Computed values

Cs2TaSCl5 in I4mm; PET-MAD-S 1.6+D3(BJ) (machine-learned potential); elastic stiffness coefficient c44: 9.45 GPa; Poisson's ratio (Hill): 0.294; longitudinal sound velocity v_l (polycrystalline): 2.427 km s⁻¹; speed of sound (shear waves, polycrystal): 1.311 km s⁻¹; Debye temperature from elastic constants: 140.4 K
HfTi2Te6 in P-31m, -2% biaxial strain in the (0001) plane; rVV10 (remark: doubtful); strain-induced change in total energy: 6.263 meV/atom
AgLi4Br5 in R3m, #160; vdW-DF-C09; ΔH_f: -1.6 eV atom⁻¹
ordered Rb0.5K1.5NaAs in P3m1, #156, -3% uniaxial strain along [11-20], other dimensions held; PET-OMat-S (machine-learned potential) (remark: without LO-TO splitting); highest optical phonon frequency at Γ: 171 cm⁻¹
GaAlMn2LaC in P4mm, #99; DFT-HSE06; calculated electronic band gap: 0.0 eV
SrAs2O6 in C2/m, on the lattice of SrV2O6; HSE06+BSE; ground-state direct-exciton binding energy: 0.676 eV; first bright exciton energy E_X: 3.322 eV; BSE refractive index at 589 nm: 1.986
Zn5Cd2Se7 in R3m, #160; Stillinger-Weber (force field); Voigt–Reuss–Hill shear modulus: 29.55 GPa; E_Hill: 76.56 GPa; elastic stiffness coefficient c11: 113.5 GPa; elastic stiffness coefficient c12: 45.92 GPa; elastic stiffness coefficient c13: 37.19 GPa; elastic stiffness coefficient c33: 96.94 GPa
NiCeGe3 in Fmm2, #42; DFT-PBEsol; net magnetization: 0.1 μB/atom
Hg2AsI2 in P-1, at 6 GPa; PET-MAD-S 1.6+D3(BJ) (machine-learned potential); minimum optical phonon frequency ω_min at the Γ point (imaginary modes negative): 30.06 cm⁻¹
SrBaGeSe4 in Pm, #6; GLLB-SC; electron effective mass m*: 0.44 m_e
MgCs2I2Br2 in I4/mmm, #139; r2SCAN+D3(BJ)-ATM; low-frequency dielectric constant: 7
AlSb in F-43m, #216, -3.6% biaxial strain in the (001) plane; DFT-PBEsol (remark: doubtful: two programs disagree under PBEsol); c-axis lattice thermal conductivity at room temperature: 39.05 W/(m·K); vs experimental value: unstrained AlSb (cubic, F-43m): thermal conductivity 0.57 W/(cm K) (300 K)
BaGeAs2O8 in C2/m; DD-r2SCANH; calculated direct gap E_g,dir: 7.167 eV
Pt2Rh2VTi3 in Fmmm, #69; DFT-HSE06 (remark: not the ground state; doubtful); ΔH_f: -0.8 eV atom⁻¹
RuSnGe in F-43m, #216; MS0; ΔH_f: 0.0 eV atom⁻¹
ordered Hg0.25Mg0.75Te in Amm2, #38, +1% uniaxial strain along [001]; DFT-r2SCAN; volume: 34 Å^3/atom